an O vacancy near the interface of amorphous HfO2 on monolayer WS2, 6.1 Å into the amorphous HfO2 from interface 2, at a site bonded to 3 Hf; HISS (remark: one site in one model; one charge is only metastable; a nearby site is lower; a lower state of another sort isn't counted; not converged with the cell's size; a lower structure may be missing; the same calculation in HSE06 missed its lab check); trap energy above the valence band of 1L WS2, +2/+1 transition: 3.37 eV; trap energy above the valence band of 1L WS2, +2/0 transition: 3.12 eV